Formula; Space group; System; Method; Result
LaBiS3; P3m1; -; PBE; "softest optical mode frequency at q = 0 (negative if unstable) 51.99 cm^-1; ⟨ε∞⟩ 9.695"
Sn2GeSiO8; P2/m; -1% biaxial strain in the (001) plane; PBEsol; "softest optical mode frequency at q = 0 (negative if unstable) 124.8 cm^-1; ⟨ε∞⟩ 4.285; n∞ (orientational average) 2.070"
SrAgSF; P4/nmm; -3.6% uniaxial strain along [001]; PBEsol; softest optical mode frequency at q = 0 (negative if unstable) 47.32 cm^-1
α-alane (aluminum hydride); -; -; PBEsol; softest optical mode frequency at q = 0 (negative if unstable) 285.8 cm^-1
Ga2AlP3; I-4m2; -2.4% biaxial strain in the (001) plane, other dimensions held; PET-MAD-S 1.6 (machine-learned potential); softest optical mode frequency at q = 0 (negative if unstable) 97.56 cm^-1
Li2LaAl; Fm-3m; -; MACE-MPA-0 (machine-learned potential); softest optical mode frequency at q = 0 (negative if unstable) 156.6 cm^-1
NaCsSe; P4/nmm; -; PET-OMat-S (machine-learned potential); softest optical mode frequency at q = 0 (negative if unstable) -84.08 cm^-1
ordered Hg0.5Mg0.5S; P3m1; -; MACE-MPA-0 (machine-learned potential); softest optical mode frequency at q = 0 (negative if unstable) 48.85 cm^-1
NiCu2; Fm-3m; -; MACE-MPA-0 (machine-learned potential); softest optical mode frequency at q = 0 (negative if unstable) 160.9 cm^-1
Y4ZnN4O; P-43m; -; SevenNet-0 (machine-learned potential); softest optical mode frequency at q = 0 (negative if unstable) -195.5 cm^-1
ZnSnO2; P4mm; at 6 GPa; rev-vdW-DF2; softest optical mode frequency at q = 0 (negative if unstable) 147.8 cm^-1
L12 TiPt3; Pm-3m; +2.4% biaxial strain in the (001) plane, other dimensions held; PBEsol; softest optical mode frequency at q = 0 (negative if unstable) 85.26 cm^-1
TiGe2O6; C222; -; MACE-MPA-0 (machine-learned potential); softest optical mode frequency at q = 0 (negative if unstable) -74.91 cm^-1
Ba2YTaO6; Fm-3m; -; PBEsol; softest optical mode frequency at q = 0 (negative if unstable) -101.7 cm^-1
TaV2 Laves phase; Fd-3m; -; PBEsol; softest optical mode frequency at q = 0 (negative if unstable) 155.4 cm^-1
1T-HfSe2; P-3m1; +3% biaxial strain in the (0001) plane, other dimensions held; rev-vdW-DF2; softest optical mode frequency at q = 0 (negative if unstable) 88.07 cm^-1
Au3Cu3Sn2; R-3m; -; MACE-MPA-0 (machine-learned potential); softest optical mode frequency at q = 0 (negative if unstable) 28.34 cm^-1
Ir3Si; Pm-3m; -; PBE; softest optical mode frequency at q = 0 (negative if unstable) 55.15 cm^-1
ordered Sc0.5Al0.5N; P3m1; -; PBEsol; "softest optical mode frequency at q = 0 (negative if unstable) 207.4 cm^-1; ⟨ε∞⟩ 5.936; n∞ (orientational average) 2.436; birefringence n∥ − n⊥ relative to the optic axis -0.003"
B2Te5; I4/m; -; LDA; softest optical mode frequency at q = 0 (negative if unstable) 88.15 cm^-1
tetradymite-type Sb2SeTe2; -; +2.25% uniaxial strain along [11-20]; PBE+D4; softest optical mode frequency at q = 0 (negative if unstable) 51.14 cm^-1
In6SbAs2P3; P31m; -; PET-MAD-S 1.6 (machine-learned potential); softest optical mode frequency at q = 0 (negative if unstable) 48.76 cm^-1
PbFCl-type BaFI; -; -; PBEsol; "softest optical mode frequency at q = 0 (negative if unstable) 65.95 cm^-1; ⟨ε∞⟩ 3.903; n∞ (orientational average) 1.976; birefringence n∥ − n⊥ relative to the optic axis -0.048"
Cu2InScO4; P-3m1; -; PBE; softest optical mode frequency at q = 0 (negative if unstable) 43.74 cm^-1